{"compound": "freestanding Hf0.5Zr0.5O2 membrane with (001) faces and 6 cation layers, derived from the polar oIII polymorph (Pca2_1)", "system": "polar axis c, Hf and Zr in alternate planes, 1×2 cell, with 2 × (OH⁻ added on the positive face and H⁺ added on the negative face), doped with 2 Gd for Hf and 1 O vacancy per 53 Å² cell, dopants in the outermost cation layer at the polarization's positive face", "method": "r²SCAN+rVV10", "remark": "not checked against measurements; includes a lasting rearrangement of the host", "mean effective coordination number of Gd": 6.0, "mean bond length of Gd [Å]": 2.326, "mean Bader charge of Gd [e]": 2.14, "shortest distance from Gd to Gd [Å]": 3.67, "shortest distance from Gd to O vacancy [Å]": 1.89, "mean change in the bond vectors far from the dopants [Å]": 0.01}